Simulation summary

Task: estimate the r2SCAN+rVV10 result for initially bare GaN(10-10) with 3.0 N per nm² removed and 3 F put in place of each (0.99 nm² supercell).
Answer: mean net atomic charge (Bader) of added F with 1 Ga neighbors -0.71 e and r(F-Ga), average bond length for added F atoms bonded to 1 Ga 1.734 angstrom

Q: What does DFT-r2SCAN give for an O atom (bonded to 3 Ga; 2.67 Å from the defect) at an O vacancy holding one H (charge +1; as H on metal; the missing O was bonded to 1 In and 2 Ga; nearest metals Ga at 1.8 Å, In at 1.9 Å, Ga at 2.8 Å, Ga at 3.3 Å and Ga at 3.4 Å) in amorphous In-Ga-Zn oxide (In:Ga:Zn = 2:3:1) (remark: such values missed their lab check; a learned potential made the glass; the sign means little, as η is near 1)?
A: The ¹⁷O QCC (C_Q) is -2.94 MHz and the η (EFG) is 0.97.